First-principles data

Cs2Hg3Sn2S8 (space group P-1) by PBEsol -> isotropic shear modulus μ (Hill approximation) 7.76 GPa, Young's modulus (Voigt–Reuss–Hill average) 20.09 GPa, Poisson's ratio (Voigt–Reuss–Hill average) 0.295, polycrystalline longitudinal sound velocity 2.264 km s⁻¹, transverse sound velocity v_t of the polycrystalline aggregate 1.221 km s⁻¹, elastic-constant Debye temperature T_D 132.1 K
BaMg2P2O8 (space group P-3) by HSE06 -> formation enthalpy -2.85 eV atom⁻¹
Pd2Ni (space group P-1) by r2SCAN -> magnetic moment 0.52 μ_B/atom
Ca3MnN3 (space group Cmcm), V_Mn⁰, 56-atom supercell, elemental reference states by MACE-MPA-0 (machine-learned potential) -> formation energy 3.69 eV
YScAuAg (space group P4mm), (110) surface, 9.7 Å film by r2SCAN+SOC -> work function φ 3.41 eV
Au4Ag3In2 (space group C2/m), (100) facet, film thickness 8.8 Å by r2SCAN+SOC -> work function φ 4.26 eV
Hf4C2AsS (space group P-6m2), (11-20) facet, film thickness 5.0 Å by BEEF-vdW -> DOS near E_F (about ±0.2 eV) 0.553 states/eV per atom
Ti3ZnO (space group Cmcm), V_Zn⁰, 30-atom simulation cell by PBEsol -> DOS near E_F (about ±0.4 eV) 0.783 states/eV per atom
Cs8SeCl5Br2 (space group P2/m), distant dopant pair by LDA -> total magnetic moment per cell 2 Bohr magnetons, maximum local spin moment 0.839 Bohr magnetons
ordered In0.25Al0.75As0.5Sb0.5 (space group R3m), Sb_Al⁰ (next to 1 As and 3 Sb), 32-atom simulation cell by r2SCAN -> average outward movement of the atoms coordinating the defect site 0.244 angstrom, maximum displacement of a host atom from its unrelaxed position 0.257 angstrom
Rb2LiRhBr6 (space group P-3m1) by HSE12s+SOC -> theoretical electronic band gap 3.20 eV
La2AuCu2 (space group P4/mbm), neutral Au vacancy, 30-atom cell, from the pure elements by mBEEF (remark: doubtful: it includes the strain energy of another functional's geometry) -> formation energy 2.09 eV